DD-PBE0 on HSE06 geometries predicts that a substitutional aluminum impurity at the gallium site paired with a substitutional beryllium impurity at the gallium site (Al_Ga–Be_Ga) in beta-gallium sesquioxide (charge +1, spin 1, on the Ga site with 4 O at a mean 1.84 Å and the Ga site with 6 O at a mean 2.00 Å, about C1 symmetry, nucleus: Ga with 4 O at 1.81 to 1.93 Å, 3.37 Å from the atom with the most spin) (remark: the sign means little, as η is near 1) has a CQ(⁶⁹Ga) of 31.6 MHz.
DD-PBE0 on HSE06 geometries predicts that a substitutional manganese impurity at the gallium site paired with a substitutional zinc impurity at the gallium site (Mn_Ga–Zn_Ga) in wurtzite gallium mononitride (space group #186) (charge 0, spin 3/2, about Cs symmetry, nucleus: Ga with 4 N at 1.94 to 1.98 Å, 3.18 Å from the atom with the most spin, mean of 2 alike) has a CQ(⁶⁹Ga) of 8.10 MHz and a net spin within the atom's Voronoi cell of 0.006 electrons.